{"compound": "WPdNi₆", "space_group": "P4/mmm", "system": "In atom occupying a Pd lattice site, 1/4 substitution", "method": "DFT-r2SCAN", "mean density of states in a window of roughly ±0.4 eV centred on EF [states/eV per atom]": 0.850}
{"compound": "ordered Hf₀.₅Zr₀.₅As₀.₅P₀.₅", "space_group": "P3̄m1", "system": "Ti atom occupying a Hf lattice site, 1/8 substitution", "method": "DFT-r2SCAN", "mean density of states in a window of roughly ±0.4 eV centred on EF [states/eV per atom]": 0.283}
{"compound": "Ir₂NiCu₂Al₃", "space_group": "Cmm2", "system": "Pt atom occupying a Ni lattice site, 1/4 substitution", "method": "GAM", "mean density of states in a window of roughly ±0.4 eV centred on EF [states/eV per atom]": 0.490}
{"compound": "LaCu₄Al₈", "space_group": "C2/m", "system": "Zn atom occupying an Al lattice site (14-fold site), 1/16 substitution", "method": "mBEEF", "mean density of states in a window of roughly ±0.4 eV centred on EF [states/eV per atom]": 0.259}
{"compound": "Ta₂GaC MAX phase", "space_group": "P6₃/mmc", "system": "Re atom occupying a Ta lattice site, 1/16 substitution", "method": "DFT-HSE06", "mean density of states in a window of roughly ±0.4 eV centred on EF [states/eV per atom]": 0.296}
{"compound": "Co4ZnGa3", "space_group": "P4/mmm", "system": "neutral Co vacancy (next to 8 Ga), 32-atom cell", "method": "DFT-PBEsol", "remark": "doubtful: the average over energy may be far from the value at the Fermi level itself, and can even change the other way", "mean density of states in a window of roughly ±0.4 eV centred on EF [states/eV per atom]": 0.598}
{"compound": "CoAu₂In₂", "space_group": "P3m1", "system": "Cu atom occupying an Au lattice site (11-fold site), 1/12 substitution", "method": "DFT-r2SCAN", "mean density of states in a window of roughly ±0.4 eV centred on EF [states/eV per atom]": 0.517, "spin polarization around the Fermi energy [%]": -39.75, "cell spin magnetic moment [Bohr magnetons]": 9.428, "highest spin moment of any atom [Bohr magnetons]": 1.754}
{"compound": "Mo₅Cr₄", "space_group": "I4/mmm", "system": "neutral Mo vacancy (8-fold site), 27-atom host supercell", "method": "DFT-PBEsol", "mean density of states in a window of roughly ±0.4 eV centred on EF [states/eV per atom]": 0.825}
{"compound": "MgLaNi₂Si₂", "space_group": "C2/m", "system": "Co atom occupying a Ni lattice site, 1/8 substitution", "method": "HSEsol", "mean density of states in a window of roughly ±0.4 eV centred on EF [states/eV per atom]": 0.467}
{"compound": "δ1-MoN", "system": "Sb atom occupying a Mo lattice site, 25% Sb substitution", "method": "r²SCAN+SOC", "mean density of states in a window of roughly ±0.4 eV centred on EF [states/eV per atom]": 0.420}
{"compound": "Fe₄Pt", "space_group": "I4/m", "system": "Co atom occupying a Pt lattice site, 1/5 substitution", "method": "DFT-r2SCAN", "mean density of states in a window of roughly ±0.4 eV centred on EF [states/eV per atom]": 0.493, "spin polarization around the Fermi energy [%]": -47.01, "cell spin magnetic moment [Bohr magnetons]": 60.57, "highest spin moment of any atom [Bohr magnetons]": 2.978}
{"compound": "HfTi3C2N2", "space_group": "P4mm", "system": "Mo substituting for Ti (site 1 of 3), 1 in 12", "method": "rev-vdW-DF2", "mean density of states in a window of roughly ±0.4 eV centred on EF [states/eV per atom]": 0.327}
{"compound": "Ra2SrPtO6", "space_group": "Fm-3m", "system": "Lu substituting for Ra, 1 in 8", "method": "DFT-PBEsol", "mean density of states in a window of roughly ±0.4 eV centred on EF [states/eV per atom]": 0.606}
{"compound": "W₃VS₆Se₂", "space_group": "Imm2", "system": "As atom occupying a S lattice site (next to 3 W), 1/12 substitution", "method": "rVV10", "mean density of states in a window of roughly ±0.4 eV centred on EF [states/eV per atom]": 0.512}
{"compound": "TiPtCu₄", "space_group": "F4̄3m", "system": "Pd atom occupying a Pt lattice site, 12.5% Pd substitution", "method": "DFT-PBEsol", "mean density of states in a window of roughly ±0.4 eV centred on EF [states/eV per atom]": 0.510}
{"compound": "Mg6PtGa2", "space_group": "P31m", "method": "BLYP", "mean density of states in a window of roughly ±0.4 eV centred on EF [states/eV per atom]": 0.353}
{"compound": "TaW₃Se₆Te₂", "space_group": "Pmm2", "system": "Ga atom occupying a W lattice site (site 2 of 3), 1/6 substitution", "method": "DFT-HSE06", "mean density of states in a window of roughly ±0.4 eV centred on EF [states/eV per atom]": 0.334}
{"compound": "CoCu", "space_group": "R3m", "method": "r²SCAN+rVV10", "mean density of states in a window of roughly ±0.4 eV centred on EF [states/eV per atom]": 0.582, "spin polarization around the Fermi energy [%]": -53.10, "highest spin moment of any atom [Bohr magnetons]": 1.943}
{"compound": "Zr₃Zn₃N", "space_group": "Fd3̄m", "system": "Cd atom occupying a Zr lattice site, 1/12 substitution", "method": "DFT-PBEsol", "mean density of states in a window of roughly ±0.4 eV centred on EF [states/eV per atom]": 0.571}
{"compound": "Y2Cu4SnGe3", "space_group": "C222", "method": "DFT-r2SCAN", "mean density of states in a window of roughly ±0.4 eV centred on EF [states/eV per atom]": 0.307}
{"compound": "diamond-cubic Ge", "system": "substitutional S dopant, 1/54 substitution", "method": "DFT-r2SCAN", "mean density of states in a window of roughly ±0.4 eV centred on EF [states/eV per atom]": 0.101}
{"compound": "CuNi₃Sn₂Sb", "space_group": "Cm", "system": "neutral Cu vacancy, 35-atom host supercell", "method": "vdW-DF2", "mean density of states in a window of roughly ±0.4 eV centred on EF [states/eV per atom]": 0.474}
{"compound": "Ca4Cu", "space_group": "P-1", "method": "DFT-PBEsol", "mean density of states in a window of roughly ±0.4 eV centred on EF [states/eV per atom]": 0.997}
{"compound": "Zr₃C₂", "space_group": "R3̄m", "method": "HLE17", "mean density of states in a window of roughly ±0.4 eV centred on EF [states/eV per atom]": 0.602}